Simulation summary

orthorhombic Al4InP4As (Imm2)
functional: MS1
remark: doubtful
hole effective mass m_h* harmonically averaged over directions: 0.480 mₑ

monoclinic PtSn2S2Se4 (Cm)
functional: r2SCAN+D3(BJ)
remark: doubtful
hole effective mass m_h* harmonically averaged over directions: 0.582 mₑ

tetragonal AlZn2AgS4 (I-42m)
functional: r2SCAN-L
hole effective mass m_h* harmonically averaged over directions: 0.719 mₑ

monoclinic ZrTeS4 (C2/m), 2D sheet, 3L
functional: r2SCAN+D3(BJ)
hole effective mass m_h* harmonically averaged over directions: 0.244 mₑ

rhombohedral BiTlLiCs (R3m)
functional: PBEsol
hole effective mass m_h* harmonically averaged over directions: 0.346 mₑ
G_H: 9.06 GPa
E_Hill: 23.07 GPa
C11: 32.65 GPa
C12: 13.79 GPa

tetragonal AlIr2Ta2Sb (I-42d)
functional: LDA
hole effective mass m_h* harmonically averaged over directions: 0.449 mₑ

monoclinic AlGaSe3 (C2/m), 2D sheet, 2L
functional: r2SCAN+D3(BJ)
hole effective mass m_h* harmonically averaged over directions: 2.484 mₑ

tetragonal TiCu2MgS4 (I-4)
functional: HSE06
remark: doubtful
hole effective mass m_h* harmonically averaged over directions: 1.239 mₑ